## Rh_5 on the (101) surface of α-cristobalite SiO₂ bearing 4.9 F atoms per nm², most favorable adsorption geometry found, cluster unreacted with the surface
PBEsol results
remark: the same calculation in r2SCAN+rVV10 missed its lab check; an atom lies within the surface; rests on an intact structure that is metastable against reacting with the surface
binding energy per atom against isolated adatoms (positive if bound): 2.23 eV
energy to detach one atom as an isolated adatom: 3.21 eV

## 2-atom Ni cluster on a free-standing MoS₂ monolayer with 1/16 of the top-layer S atoms removed, most favorable adsorption geometry found, cluster unreacted with the surface
r2SCAN+rVV10 results
remark: this method missed its lab check; each separated part has a vacancy of its own
binding energy per atom against isolated adatoms (positive if bound): -0.53 eV
energy to detach one atom as an isolated adatom: -1.06 eV

## In_6/W₂N(001), tetragonal β-Mo₂N prototype, unterminated, most favorable adsorption geometry found, cluster unreacted with the surface
RPBE results
remark: the same calculation in r2SCAN+rVV10 missed its lab check; a larger cell may hold a lower, longer shape; the surface is metastable, as it has a lower form
binding energy per atom against isolated adatoms (positive if bound): -0.04 eV
energy to detach one atom as an isolated adatom: -0.26 eV
binding energy per atom against free atoms (positive if bound): 2.47 eV
energy to split into adsorbed clusters of 4 and 2 atoms: -0.01 eV
energy to split into adsorbed clusters of 3 and 3 atoms: -0.17 eV

## Mg_6 cluster on 1L-WSe₂, most favorable adsorption geometry found, cluster unreacted with the surface
r2SCAN+rVV10 results
remark: this method missed its lab check; rests on an intact structure that is metastable against reacting with the surface
binding energy per atom against isolated adatoms (positive if bound): 0.50 eV
energy to detach one atom as an isolated adatom: 0.69 eV
energy per atom relative to the bulk metal: 1.05 eV
binding energy per atom against free atoms (positive if bound): 0.76 eV
energy to split into adsorbed clusters of 4 and 2 atoms: 1.07 eV
energy to split into adsorbed clusters of 3 and 3 atoms: 0.85 eV

## 3-atom Mo cluster on Mo(110), with half a layer of O in threefold hollows (2×1), lowest-energy configuration found, surface reaction allowed
PBEsol results
remark: the same calculation in r2SCAN+rVV10 missed its lab check; it reacts with the surface, and a lower structure may well be missing
binding energy per atom against isolated adatoms (positive if bound): 1.27 eV
energy per atom relative to the bulk metal: 0.99 eV
binding energy per atom against free atoms (positive if bound): 6.13 eV

## Sn cluster with 6 atoms on Ru(0001), most favorable adsorption geometry found, cluster unreacted with the surface
PBEsol results
remark: the same calculation in r2SCAN+rVV10 missed its lab check
binding energy per atom against isolated adatoms (positive if bound): 0.20 eV
energy to detach one atom as an isolated adatom: 0.24 eV
energy to split into adsorbed clusters of 4 and 2 atoms: 0.24 eV
energy to split into adsorbed clusters of 3 and 3 atoms: 0.16 eV

## Ir cluster with 3 atoms on Ta(110), most favorable adsorption geometry found, cluster unreacted with the surface
r2SCAN+rVV10 results
remark: this method missed its lab check
binding energy per atom against isolated adatoms (positive if bound): -0.16 eV
energy to detach one atom as an isolated adatom: -0.12 eV
energy per atom relative to the bulk metal: -0.69 eV
binding energy per atom against free atoms (positive if bound): 8.27 eV

## Sb5 cluster adsorbed on the bare (100) surface of distorted cubic TaN, most favorable adsorption geometry found, cluster unreacted with the surface
r2SCAN+rVV10 results
remark: this method missed its lab check; a larger cell may hold a lower, longer shape; the slab's magnetism may be an artefact; a soft, vacancy-free slab, unlike the real crystal
binding energy per atom against isolated adatoms (positive if bound): 0.44 eV
energy to detach one atom as an isolated adatom: 0.23 eV
binding energy per atom against free atoms (positive if bound): 3.40 eV
energy to split into adsorbed clusters of 3 and 2 atoms: 0.09 eV

## a 3-atom Ni cluster on bare TiN(100), lowest form found, unreacted with the surface
RPBE results
remark: the same calculation in r2SCAN+rVV10 missed its lab check
binding energy per atom against isolated adatoms (positive if bound): 0.64 eV
energy to detach one atom as an isolated adatom: 0.89 eV
energy per atom relative to the bulk metal: 1.30 eV
binding energy per atom against free atoms (positive if bound): 2.84 eV

## 3-atom Mo nanocluster on adsorbate-free beta-Mo₂N(001), most favorable adsorption geometry found, cluster unreacted with the surface
r2SCAN+rVV10 results
remark: this method missed its lab check; rests on an intact structure that is metastable against reacting with the surface; the slab's magnetism may be an artefact
binding energy per atom against isolated adatoms (positive if bound): 0.64 eV
energy per atom relative to the bulk metal: 1.74 eV
binding energy per atom against free atoms (positive if bound): 4.24 eV

## a 3-atom Co cluster on chlorinated monoclinic HfO2(-111), with 2.3 terminal Cl and 6.9 bridging Cl per nm², lowest form found, including any reaction with the surface
rev-vdW-DF2 results
remark: the same calculation in r2SCAN+rVV10 missed its lab check; it reacts with the surface, and a lower structure may well be missing
binding energy per atom against isolated adatoms (positive if bound): 0.96 eV
energy per atom relative to the bulk metal: 1.89 eV
binding energy per atom against free atoms (positive if bound): 3.28 eV

## a 3-atom Cu cluster on hydroxylated α-Al2O3(0001), with 15.3 bridging OH per nm², lowest form found, unreacted with the surface
rev-vdW-DF2 results
remark: the same calculation in r2SCAN+rVV10 missed its lab check
binding energy per atom against isolated adatoms (positive if bound): 0.92 eV
energy per atom relative to the bulk metal: 1.83 eV
binding energy per atom against free atoms (positive if bound): 1.77 eV

## 6-atom Sb cluster adsorbed on Si(111) whose top Si atoms each carry one CH₃, most favorable adsorption geometry found, cluster unreacted with the surface
rev-vdW-DF2 results
remark: the same calculation in r2SCAN+rVV10 missed its lab check
binding energy per atom against isolated adatoms (positive if bound): 2.32 eV
energy to detach one atom as an isolated adatom: 2.85 eV
binding energy per atom against free atoms (positive if bound): 2.47 eV
energy to split into adsorbed clusters of 4 and 2 atoms: 1.20 eV
energy to split into adsorbed clusters of 3 and 3 atoms: 2.76 eV

## Co_3/Si₀.₅Ge₀.₅(100)-(2×1) with each surface dimer atom capped by one H, lowest-energy configuration found, surface reaction allowed
r2SCAN+rVV10 results
remark: this method missed its lab check; an atom lies within the surface; includes the cost of raising sunken adatoms to the surface; it reacts with the surface, and a lower structure may well be missing; its magnetic state differs between methods
binding energy per atom against isolated adatoms (positive if bound): 0.33 eV

## 4-atom Mo nanocluster on adsorbate-free beta-Si₃N₄(0001), most favorable adsorption geometry found, cluster unreacted with the surface
PBEsol results
remark: the same calculation in r2SCAN+rVV10 missed its lab check; an atom lies within the surface; the surface is metastable, as it has a lower form
binding energy per atom against isolated adatoms (positive if bound): 0.18 eV
energy to detach one atom as an isolated adatom: 0.12 eV
energy per atom relative to the bulk metal: 0.93 eV
binding energy per atom against free atoms (positive if bound): 6.19 eV
energy to split into adsorbed clusters of 2 and 2 atoms: -1.32 eV

## cluster of 2 Mn atoms on a 1L h-BN sheet, most favorable adsorption geometry found, cluster unreacted with the surface
rev-vdW-DF2 results
remark: the same calculation in r2SCAN+rVV10 missed its lab check
binding energy per atom against isolated adatoms (positive if bound): 0.37 eV
energy to detach one atom as an isolated adatom: 0.74 eV
binding energy per atom against free atoms (positive if bound): 0.53 eV

## a 3-atom Ti cluster on Al(111), lowest form found, unreacted with the surface
RPBE results
remark: the same calculation in r2SCAN+rVV10 missed its lab check; its magnetic state differs between methods
binding energy per atom against isolated adatoms (positive if bound): 0.90 eV
energy per atom relative to the bulk metal: 0.95 eV
binding energy per atom against free atoms (positive if bound): 3.87 eV

## Cu cluster with 4 atoms on W(110), most favorable adsorption geometry found, cluster unreacted with the surface
RPBE results
remark: the same calculation in r2SCAN+rVV10 missed its lab check
binding energy per atom against isolated adatoms (positive if bound): 0.13 eV
energy to detach one atom as an isolated adatom: 0.20 eV
energy per atom relative to the bulk metal: -0.16 eV
binding energy per atom against free atoms (positive if bound): 3.20 eV
energy to split into adsorbed clusters of 2 and 2 atoms: 0.24 eV